collision-limit rate theory on PW6B95-D3(BJ)//ωB97X-D3(BJ) gives the gas-phase ligand exchange GaH(C2H5)2 + AlH3 → GaH2(C2H5) + AlH2(C2H5) (remark: not checked against measurements; no saddle was found, and the real rate may be far lower) a log10 of an upper bound on the rate constant in cm³ molecule⁻¹ s⁻¹ (100 °C, high-pressure limit) of -9.4, a log10 of an upper bound on the rate constant in cm³ molecule⁻¹ s⁻¹ (200 °C, high-pressure limit) of -9.3, a log10 of an upper bound on the rate constant in cm³ molecule⁻¹ s⁻¹ (300 °C, high-pressure limit) of -9.3 and a log10 of an upper bound on the rate constant in cm³ molecule⁻¹ s⁻¹ (400 °C, high-pressure limit) of -9.2.
r²SCAN on r²SCAN+rVV10 geometries gives a Sb atom (in C6H18ClInSbSi2; bonded to 2 Si and In) of the adsorbed product of the step O-InCl2* + Sb(SiMe3)3 → O-InCl(Sb(SiMe3)2)* + SiMe3Cl (earlier: InCl3 monomer binds at O-H and loses Cl as HCl) on α-cristobalite SiO2(101) with 4.9 single silanols per nm² (coverage 0.61 per nm²) (remark: the product may have lower forms; less sure, as electrons probably drifted into a level that the hole pulls down) a Bader charge of Sb (with the core hole, counting its charge) of -0.61 e and an adsorbate's gain of Bader electrons with the core hole (which overstates the charge transfer) of 0.14.
PBEsol predicts that diffusion of the interstitial F in bulk MnP-type NiSi (remark: not checked against measurements; a path might leave an antisite behind; some host atoms leave their sites in the lowest form) has a migration barrier of 0.47 eV.
r2SCAN predicts that Mo3Al [Pm-3n] has a mean Bader charge of Mo of -0.39 e and a mean Bader charge of Al of 1.17 e.
r²SCAN+rVV10 predicts that adsorbed AsH3 on hydroxylated bixbyite-type Y2O3(111), 3.1 bridging OH/nm² (coverage 0.52 per nm², intact) has a shortest bond from adsorbate As to surface Y of 3.35 Å and a largest change in As-H bond length on adsorption of 0.005 Å.
HSE06 ΔSCF gives an O atom (bonded to 3 In at 2.04 to 2.11 Å; 2.9 Å from the defect's centre; 3.2 Å into the amorphous In2O3 from the interface) at an In vacancy with added 3 H (charge 0; 3.4 Å into the amorphous In2O3 from the interface) in a stack of amorphous HfO2 on amorphous In2O3 (remark: atoms' shifts narrowly missed their lab check; one small model of the interface; includes a wider rearrangement of the stack) a core-level O 1s binding-energy shift (relative to the same atom without the defect) of -0.15 eV.
r²SCAN on HSE06 geometries predicts that the Mg_In–Mo_In complex in cubic In2O3 (charge +1, spin 1/2, on the In site with 6 O at a mean 2.18 Å and the In site with 6 O at a mean 2.19 Å, about C1 symmetry, nucleus: In with 6 O at 2.10 to 2.39 Å, 3.39 Å from the atom with the most spin) has a quadrupole coupling eQVzz/h of ¹¹⁵In of -97.3 MHz and a net spin on the atom (in its Voronoi cell) of 0.003 electrons.
ωB97M-V/C-PCM//B3LYP-D4 gives Ga-N bond breaking by HF(aq) in GaN modeled as a GaCl2(H2O)-NH2 cluster (3 further explicit waters, etchant at 1 mol/L, a path on which the metal first binds the new group) (remark: this method missed its lab check; the change with temperature is unreliable; the metal has fewer neighbors than in many solids, so may react far more easily than its film; the metal may hold too few waters; ωB97M-V's barriers on metals are below measured ones) a log10 of the Eyring rate per bond in s⁻¹ (80 °C, 1 mol/L of etchant) of 5.9.
r²SCAN molecular dynamics gives a recoiling Al atom in AlSb [F-43m] (bonded to 4 Sb, 144-atom cell at 0 K, kicked about 3° off [111], 3° from pointing at a bonded neighbour, on a line that passes 0.1 Å from the Sb atom 2.7 Å ahead) (remark: not checked against measurements; from the kinematics of one head-on collision with a free atom) a minimum Xe ion energy to give the threshold recoil (for any lasting damage) of 22.1 eV and a minimum electron energy to give the threshold recoil (for any lasting damage) of 136 keV.
HSE06 gives the Si_i defect in zinc-blende ZnS [F-43m] (remark: the guest may have taken a host atom's site; this charge state isn't settled) a distance from the Si atom to its nearest neighbour, S (charge +4) of 2.14 Å, a distance from the Si atom to its nearest neighbour, S (charge +2) of 2.19 Å and a distance from the Si atom to its nearest neighbour, S (charge -2) of 2.13 Å.
r2SCAN predicts that the Cl_C defect in C [Fd-3m] (net spin 2 μB at charge -1 and 1 μB at charge -2) (remark: one charge would lose its carrier to a band) has a mass-weighted displacement ΔQ between the charge states (-1/-2) of 0.48 amu^½ Å and a largest displacement of an atom between the charge states (-1/-2) of 0.06 Å.
HSE06 on r²SCAN+rVV10 geometries predicts that antipolar orthorhombic (Pbca) HfO2 doped with 6.25 cat.% Sn (clamped to the polar phase's (111) plane at -2% biaxial strain, in its own lowest orientation, one quasi-random Hf30Sn2O64 cell) (remark: not checked against measurements) has a highest filled level relative to the polar Pca21 film's (aligned at the anions) of -0.13 eV and a lowest empty level relative to the polar Pca21 film's (aligned at the anions) of -0.06 eV.
transition-state theory on r²SCAN+rVV10 with PBEsol's prefactor predicts that a single Cr adatom at an A step (with a square microfacet) of Ru(0001) (remark: this method missed its lab check on barriers; functionals disagree on its spin; the slab's magnetism may be an artefact) has a rate per path of hopping on the terrace (25 °C) of 1.4e+10 s⁻¹, a rate per path of hopping on the terrace (100 °C) of 5.1e+10 s⁻¹ and a rate per path of hopping on the terrace (250 °C) of 2.3e+11 s⁻¹.
r²SCAN ΔSCF on r²SCAN+rVV10 geometries predicts that a surface Al atom (bonded to F and 3 O, and to O of the adsorbate; 1.5 Å below the adsorbate-free surface's top heavy atom) beside intact adsorbed AlMe2(OiPr) on amorphous Al2O3 surface with F at an areal density of 7.2 atoms/nm² (coverage 0.90 per nm²) (remark: its lab check passed, but had no case like this; one small patch, and a learned potential made the glass; the surface is metastable, as it has a lower form; a bond of the surface opens) has a core-level Al 2p3/2 binding-energy shift (relative to the substrate's own line) of 0.41 eV, an initial-state part of the Al 2p3/2 shift (relative to the substrate's own line) of 0.29 eV and a final-state (screening) part of the Al 2p3/2 shift (relative to the substrate's own line) of 0.12 eV.
RPBE predicts that one adsorbed Ni atom on a (100)-oriented Cu substrate compressed by 1.5% along both in-plane directions (remark: not checked against measurements) has a hopping diffusion barrier in the easiest direction of 0.713 eV and a barrier for exchange with a surface atom of 0.828 eV.
PBE0-D3(BJ)//ωB97X-D3(BJ) predicts that the gas-phase protolysis Mo((CH3)3CN)2(N(CH3)2)2 + CH3CH(CH3)OH → Mo(CH3CH(CH3)O)((CH3)3CN)2(N(CH3)2) + HN(CH3)2 (remark: the same calculation in ωB97M-V missed its lab check on activation energies) has an activation enthalpy at 298 K (from separated reactants, singlet path) of 1.5 kJ/mol.
r²SCAN+rVV10 gives B3-type AlN with cation-site occupancies of 37.5% Mg and 12.5% Mo (stress-free, one quasi-random Al24Mg18Mo6N48 cell) an effective coordination number of Al of 3.7, a mean bond length of Al of 1.889 Å, an effective coordination number of Mg of 3.8, a mean bond length of Mg of 2.057 Å, an effective coordination number of Mo of 3.8 and a mean bond length of Mo of 1.860 Å.
r²SCAN molecular dynamics predicts that the recoil ejection of HfF from the surface of hydroxylated monoclinic HfO2(001), with 7.6 bridging OH per nm², then modified (OH replaced by F: 5.7 per nm²) (kick along the outward normal to the group HfF as a whole with ligands that it shared with its neighbours, which has 4 Hf-O, 1 Hf-F and 1 F-Hf bonds to the surface and whose Hf lies 1.16 Å below the highest atom, 1.06 nm² cell at 0 K, one trajectory after a recoil of 16.4 eV, the departing fragment being the kicked atoms with any ligands that hung on them, less any that have broken away) (remark: may be off, as the trajectory didn't conserve energy well) has a magnetic moment within the departing fragment's atomic spheres (at 13.3 fs) of 0.00 μB, a magnetic moment within the departing fragment's atomic spheres (at 28.3 fs) of 0.00 μB, a magnetic moment within the departing fragment's atomic spheres (at 43.3 fs) of 0.00 μB, a magnetic moment within the departing fragment's atomic spheres (at 62.8 fs) of 0.00 μB, a magnetic moment within the departing fragment's atomic spheres (at 85.3 fs) of 0.00 μB and a magnetic moment within the departing fragment's atomic spheres (at 118.3 fs) of 0.00 μB.
r2SCAN gives Ta at the Σ5 (001) twist grain boundary in bcc Mo (substituting for Mo 3.4 Å from the boundary plane, one solute atom per 0.99 nm²) (remark: this method missed its lab check) a segregation energy from a substitutional site in bulk Mo (negative if bound) of 0.11 eV.
LAK on r²SCAN geometries predicts that an In atom (bonded to 5 O; 2.55 Å from the defect) at interstitial H (charge +1; as a hydroxyl; nearest metals In at 2.4 Å, In at 2.6 Å, In at 2.6 Å, In at 2.8 Å and In at 2.9 Å) in a-In-Ga-O (cation ratio In:Ga = 3:1) (remark: such values missed their lab check, which had only other elements; a learned potential made the glass) has a quadrupole coupling C_Q of ¹¹⁵In of -196 MHz.
LAK on r²SCAN geometries predicts that a hydroxyl's H at interstitial H (charge -1; with two electrons trapped on metals) in amorphous oxide with a metal composition of In:Ga:Zn = 2:1:2 (remark: such values missed their lab check, which had only other elements; a learned potential made the glass; most sites may ionize in a larger cell; some sites aren't minima in HSE06; most sites include a lasting rearrangement of the glass; most sites are probably less stable than at charge +1) has a size of the quadrupole coupling C_Q of ²H (mean over 30 sites) of 0.232 MHz, a size of the quadrupole coupling C_Q of ²H (lowest of 30 sites) of 0.137 MHz, a size of the quadrupole coupling C_Q of ²H (highest of 30 sites) of 0.311 MHz, a scatter (1σ) of the size of the quadrupole coupling C_Q of ²H (over 30 sites) of 0.050 MHz, a size of the quadrupole coupling C_Q of ²H (mean over the 3 sites where its O is bonded to 2 In) of 0.261 MHz and a size of the quadrupole coupling C_Q of ²H (mean over the 3 sites where its O is bonded to 2 In and 1 Ga) of 0.196 MHz.
B3LYP-D4/C-PCM gives the second transition state in the aqueous oxidation of the Si-C bond of Si(OH)2F-CH2SiH3 (a cluster model of SiC or SiCO) by H2O2 (3 further explicit waters, etchant at 1 mol/L, multistep oxidation; at this point: C-O forms, Si-C breaks, O-O breaks and H transfer) a Si-C distance (bond to the leaving group) of 1.979 Å and a magnitude of the imaginary frequency of 531 cm-1.
PBEsol ΔSCF on r²SCAN geometries predicts that the B_Mg–Ti_Mg complex in MgO [Fm-3m] (charge +3, atom: Ti with 6 O at 1.92 to 2.08 Å, part of the defect) (remark: such values missed their lab check, which had only other elements) has a core-level Ti 2p binding-energy shift (relative to Ti on Mg's site at charge +2) of 0.12 eV.
r²SCAN with HSE06 band edges gives Mn on Pb's site in tetragonal PbTiO3 [P4mm] (remark: a further charge may be stable; this method missed its lab check) a highest stable charge of 1 e and a lowest stable charge of 0.00 e.
r2SCAN predicts that an extra B atom in amorphous W2N (in one cell, at the highest saddle of the easiest endless path, with nearby atoms W 2.03, W 2.11, N 2.31, W 2.41, W 2.53 Å away) (remark: a learned potential made the glass) has a Bader charge of B of -0.73 e, a rough partial volume of B of 6.5 Å³ and a largest displacement of a host atom (one of W) of 0.49 Å.
r2SCAN gives an extra Ge atom in porous organosilicate glass (SiCOH) with two methyl groups to three Si (charge +1, mean over cells' lowest sites) (remark: this method missed its lab check; the glass is a bond-switching model) a distance from Ge to its nearest atom of 2.16 Å.
LDA gives polar orthorhombic (Pca21) Hf0.75Zr0.25O2 with Gd on 6.25% of the cation sites and compensating vacancies on 1.56% of the O sites (stress-free, one quasi-random Hf23Zr7Gd2O63 cell, uniform polarization reversal through the tetragonal structure) (remark: the same calculation in r2SCAN+rVV10 missed its lab check; the tetragonal structure is distorted; real films switch at far lower fields) an intrinsic coercive field from the path's steepest slope (forward) of 11.5 MV/cm and an intrinsic coercive field from the path's steepest slope (backward) of 8.8 MV/cm.
HSE06 ΔSCF predicts that an O atom (bonded to 1 Si at 1.57 Å and 1 Al at 1.90 Å with an angle of 151°; bonded to the added Si; 0.4 Å into the amorphous Al2O3 from the interface) at a Ga dangling bond (backed by two As and one O) with Si in place of the Ga (charge +2; 0.9 Å into the In0.5Ga0.5As from the interface) in a stack of Al2O3 on cation-terminated In0.5Ga0.5As(001) (remark: atoms' shifts narrowly missed their lab check; one small model of the interface; the alloy is an ordered stand-in; includes a wider rearrangement of the stack; the defect has rebonded away from its first site) has a core-level O 1s binding-energy shift (relative to the mean line inside the amorphous Al2O3 without the defect) of 0.53 eV.
LAK on r²SCAN geometries gives a Zn atom (bonded to 4 O; 3.23 Å from the defect) at interstitial H (charge -1; as a hydroxyl; nearest metals Zn at 2.6 Å, Zn at 2.7 Å, Ga at 2.7 Å, In at 2.8 Å and Ga at 2.9 Å) in amorphous oxide with a metal composition of In:Ga:Zn = 1:3:2 (remark: such values missed their lab check; a learned potential made the glass; metals trap two of the electrons, and in HSE06 such forms are almost never as stable as charge +1) a quadrupole coupling C_Q of ⁶⁷Zn of 13.6 MHz.
r2SCAN gives tetragonal (P42/nmc) ZrO2 with Y on 12.5% of the cation sites and compensating vacancies on 3.12% of the O sites (clamped to the polar phase's (111) plane at +2% biaxial strain, in its own lowest orientation, one quasi-random Zr28Y4O62 cell) (remark: the same calculation in r2SCAN+rVV10 missed its lab check; the polar phase is strongly distorted; a more distorted form of the stress-free polar phase is lower; the tetragonal cell is distorted, and is tetragonal only on average) an energy relative to the polar Pca21 film of -34.1 meV per formula unit.
harmonic transition-state theory on r²SCAN+rVV10//rev-vdW-DF2 gives the reaction Ni(tmeda)Cl2* + Al(N(CH3)2)2* → Ni(tmeda)Cl* + Al(N(CH3)2)2Cl* on Al-terminated Ni2Al3(10-11) (tmeda: tetramethylethylenediamine) (remark: the same calculation in rev-vdW-DF2 missed its lab check on barriers) a log10 of the forward rate constant in s⁻¹ (200 °C, per site at unit coverages) of 7.1, a log10 of the forward rate constant in s⁻¹ (300 °C, per site at unit coverages) of 8.4, a log10 of the forward rate constant in s⁻¹ (400 °C, per site at unit coverages) of 9.2 and a log10 of the backward rate constant in s⁻¹ (300 °C, per site at unit coverages) of 0.4.
r2SCAN predicts that Pd at an Zr site in a-ZrB2 (mean over sites) (remark: not checked against measurements; a learned potential made the glass; some hops differ from the host atom's; some hops end in hardly any well; sites were chosen for an easy hop of the host's atom) has an activation energy of the vacancy hop relative to Zr's own (barrier difference less binding) of -0.82 eV.